[r²SCAN] Cu (copper) (space group Fm-3m), Al-S complex formed by replacing two Cu atoms with one Al and one S, separated by 4.42 Å, their lattice sites by 4.37 Å, 2 host atoms adjacent to both, 108-site supercell: d_min(S-Cu) = 2.53 Å, distance of the sulfur atom from its nominal lattice position = 0.03 Å